CHC-covered Si-terminated IrSi(011) (cell axes b < a < c), supercell area of 1.57 nm² by optB88-vdW//rev-vdW-DF2 (remark: not checked against measurements; the surface itself rearranges) => adsorbate formation energy averaged over the layer, 5.1 nm⁻², with chemical potentials set by CH4(g) and H2(g) 3.51 eV, adsorbate formation energy averaged over the layer, 7.6 nm⁻², with chemical potentials set by CH4(g) and H2(g) 3.59 eV, adsorbate formation energy averaged over the layer, 12.1 nm⁻², with chemical potentials set by CH4(g) and H2(g) 3.92 eV
CHC adlayer on the Si/Ti-terminated C54-TiSi2(131) surface (a < b < c), supercell area of 1.11 nm² by r²SCAN+rVV10//rev-vdW-DF2 (remark: not checked against measurements) => adsorbate formation energy averaged over the layer, 0.9 nm⁻², with chemical potentials set by CH4(g) and H2(g) 2.72 eV, adsorbate formation energy averaged over the layer, 1.8 nm⁻², with chemical potentials set by CH4(g) and H2(g) 2.71 eV, adsorbate formation energy averaged over the layer, 2.7 nm⁻², with chemical potentials set by CH4(g) and H2(g) 2.79 eV, adsorbate formation energy averaged over the layer, 4.5 nm⁻², with chemical potentials set by CH4(g) and H2(g) 2.99 eV, adsorbate formation energy averaged over the layer, 5.4 nm⁻², with chemical potentials set by CH4(g) and H2(g) 3.09 eV
ethylcyclopentadienyl adsorbates on rhodium (211), supercell area of 1.78 nm² by rev-vdW-DF2 (remark: not checked against measurements) => adsorbate formation energy averaged over the layer, 0.6 nm⁻², with chemical potentials set by CH4(g) and H2(g) 4.42 eV, adsorbate formation energy averaged over the layer, 1.1 nm⁻², with chemical potentials set by CH4(g) and H2(g) 4.44 eV, adsorbate formation energy averaged over the layer, 1.7 nm⁻², with chemical potentials set by CH4(g) and H2(g) 4.52 eV, adsorbate formation energy averaged over the layer, 2.2 nm⁻², with chemical potentials set by CH4(g) and H2(g) 4.58 eV, adsorbate formation energy averaged over the layer, 2.8 nm⁻², with chemical potentials set by CH4(g) and H2(g) 4.96 eV, adsorbate formation energy averaged over the layer, 3.4 nm⁻², with chemical potentials set by CH4(g) and H2(g) 5.36 eV
N/RhSi(011) with Si termination (MnP-type, b < a < c setting), supercell area of 1.58 nm² by optB88-vdW//rev-vdW-DF2 (remark: not checked against measurements; the surface itself rearranges) => ΔE_f per adsorbate at 10.1 nm^-2 vs. N2(g), mean 0.46 eV
adlayer of MoCp on Si-terminated hexagonal MoSi2(10-11), supercell area of 1.78 nm² by RPBE//rev-vdW-DF2 (remark: not checked against measurements; at best metastable in rev-vdW-DF2; lies above a mixture of thinner and denser layers in rev-vdW-DF2) => mean formation energy per adsorbate at 2.2 per nm², against Mo(s), CH4(g) and H2(g) 5.79 eV
atomic Br adlayer on Mo(111), supercell area of 1.2 nm² by r²SCAN+rVV10//rev-vdW-DF2 => ΔE_f per adsorbate at 10.0 nm^-2 vs. Br2(g), mean -2.41 eV
adsorbed layer of CHC on Si-terminated CoSi2(111), supercell area of 1.12 nm² by optB88-vdW//rev-vdW-DF2 (remark: not checked against measurements; the surface itself rearranges; may be far too high, as forms that rebuild the surface were set aside) => adsorbate formation energy averaged over the layer, 15.2 nm⁻², with chemical potentials set by CH4(g) and H2(g) 3.97 eV
surface-bound SiH3 on the Si-terminated (112) plane of tetragonal-phase WSi2, supercell area of 1.24 nm² by optB88-vdW//rev-vdW-DF2 (remark: not checked against measurements) => adsorbate formation energy averaged over the layer, 7.2 nm⁻², with chemical potentials set by SiH4(g) and H2(g) -0.45 eV, adsorbate formation energy averaged over the layer, 9.6 nm⁻², with chemical potentials set by SiH4(g) and H2(g) -0.13 eV
an adlayer of CH on Ni/Si-terminated NiSi(111), 1.16 nm² cell by rev-vdW-DF2 (remark: not checked against measurements; the surface itself rearranges; lies above a mixture of thinner and denser layers in rev-vdW-DF2) => adsorbate formation energy averaged over the layer, 8.6 nm⁻², with chemical potentials set by CH4(g) and H2(g) 1.31 eV
adlayer of TiCp on Si-terminated TiSi(210) (axes b < c < a), supercell area of 1.95 nm² by r²SCAN+rVV10//rev-vdW-DF2 (remark: not checked against measurements; at best metastable in rev-vdW-DF2) => mean formation energy per adsorbate at 4.6 per nm², against Ti(s), CH4(g) and H2(g) 5.15 eV
CN adsorbed on Ni-terminated δ-Ni2Si(100) (axes b < a < c), supercell area of 1.05 nm² by r²SCAN+rVV10//rev-vdW-DF2 (remark: not checked against measurements; the surface itself rearranges; at best metastable in rev-vdW-DF2) => E_f/adsorbate (mean) at 9.6 per nm², gas references CH4, NH3 and H2 3.15 eV
layer of H adatoms on the (111) surface of Al3Sc with mixed Al-Sc termination, supercell area of 1.16 nm² by r²SCAN+rVV10//rev-vdW-DF2 (remark: not checked against measurements; the surface itself rearranges; at best metastable in rev-vdW-DF2) => ΔE_f per adsorbate at 20.7 nm^-2 vs. H2(g), mean -0.11 eV